First-principles data

PBEsol predicts that wurtzite Zn0.67Mg0.33O with S on 8.33% of the anion sites (stress-free, one quasi-random Zn32Mg16O44S4 cell) (remark: not checked against measurements) has a lattice parameter a of 3.287 angstrom and a lattice parameter c of 5.261 angstrom.
LDA gives zinc blende GaN with As on 2.08% of the anion sites (Ga$_{48}$N$_{47}$As supercell, zero stress) (remark: not checked against measurements) a lattice parameter a of 4.480 angstrom.